## CrRu₅Si₄(101) surface (P4/mmm, No. 123), 8.5 Å slab
PBEsol results
remark: not the ground state
total magnetic moment per atom: 0.06 μB per atom

## NbO₄Ru (I4₁md, No. 109)
HSE06 results
total magnetic moment per atom: 0.17 μB per atom

## MnSiSr (P4/nmm, No. 129)
PBEsol+SOC results
total magnetic moment per atom: 0.73 μB per atom

## U2Co2Al (P4/mbm), (100) surface, 3.5 Å film
r2SCAN results
remark: doubtful
total magnetic moment per atom: 1.02 μB per atom